Calculated properties

As measured, unstrained AlAs (zinc-blende, F-43m) has an electronic permittivity of 8.2. Calculations on wurtzite aluminum arsenide (P6<sub>3</sub>mc) ((10-10) plane strained biaxially by +3.6%) with PBE (remark: doubtful) yield an average ε<sub>∞</sub> of 10.01.